Computed values

Task: estimate the DFT (PBEsol) result for a neutral Ta vacancy in C15 TaV2 (space group Fd-3m) (24-atom cell).
Answer: average outward relaxation of the first-neighbor shell around the defect 0.037 Å and displacement d_max of the most displaced host atom 0.071 Å

Task: estimate the HSE06+D3(BJ) result for LuInTa2O8 (space group P2).
Answer: calculated maximum bandgap in the neighbourhood of the Fermi energy 5.333 eV and calculated energy separation between the highest filled and lowest empty states 5.333 eV

Task: estimate the r2SCAN+D3(BJ) result for substitutional Sb on the Se site (site 1 of 5) in ordered Hf0.6Zr0.4Se2 (space group P-3m1) (1 of 30 replaced).
Answer: lattice constant a 3.766 Å, c lattice constant 30.86 Å, mean dopant–neighbour distance over the 3 closest atoms 2.875 Å and relative variation of the volume per atom -0.261 %

Q: What does PBE+D3(BJ) give for a two-dimensional (2D) nanosheet of Bi2Te2Se (space group R-3m) (2-layer-thick film)?
A: The EA is 4.56 eV.

Task: estimate the DFT (PBE) result for a (11-20) slab of InGaAsSb (space group R3m) (6.6 Å slab).
Answer: valence band maximum below the vacuum level 4.78 eV

Q: What does DFT-LDA give for substitutional Si on the Sb site (next to 3 Ge and 1 Hg) in HgGeSb2 (space group R3m) (1 of 14 replaced)?
A: The density of states within about 0.4 eV of the Fermi energy is 0.332 states/eV per atom.

Task: estimate the DFT (r2SCAN) result for O substituting for N (site 3 of 3) in Hf4ZrN5 (space group Immm) (20% O).
Answer: density of states within about 0.4 eV of the Fermi energy 0.336 states/eV per atom

Q: What does SevenNet-l3i5 (machine-learned potential) give for a (100) slab of TiSiO4 (space group Cmmm) (12.5 Å slab)?
A: The surface energy γ is 0.61 J m⁻².

Q: What does DFT-LDA give for a sheet of Bi2Sb2As3Br3 (space group Cm) (2 layers)?
A: The density of states within about 0.2 eV of the Fermi energy is 0.240 states/eV per atom.

Q: What does revPBE give for a (110) slab of Fe2CoPd (space group P4/mmm) (5.7 Å slab)?
A: The calculated E_g is 0.00 eV.

Q: What does r2SCAN+D3(BJ)-ATM give for substitutional Si on the Ga site in Sc2GaAlO6 (space group R3) (1 of 4 replaced) (remark: doubtful: it includes the strain energy of another functional's geometry)?
A: The energy of substitution is 0.60 eV.

Task: estimate the PBE+D3(BJ) result for substitutional P on the Se site (site 2 of 4) in TaW2HfSe8 (space group P-6m2) (dopant: P, 4.17%).
Answer: lattice constant a 3.385 Å, c lattice constant 25.41 Å, mean dopant–neighbour distance over the 3 closest atoms 2.529 Å and relative variation of the volume per atom -0.906 %

Q: What does DFT (PBEsol) give for a neutral Sn vacancy in SnSiO4 (space group Cmmm) (24-atom cell, from the pure elements) (remark: doubtful)?
A: The formation enthalpy is 9.15 eV.

Task: estimate the DFT (PBEsol) result for HfZr2Ti2N5 (space group R-3m).
Answer: E_f -1.93 eV/atom

Task: estimate the DFT (PBE) result for the (111) surface of PtCu3 (space group Pm-3m) (8.6 Å film).
Answer: surface energy γ 1.39 J m⁻²

Q: What does DFT-LDA give for a (11-20) slab of Cs2O (space group R-3m) (8.5 Å slab)?
A: The EA is 0.68 eV.
Experimentally, Cs2O (R-3m) has an electron affinity of 0.6 eV (approximate).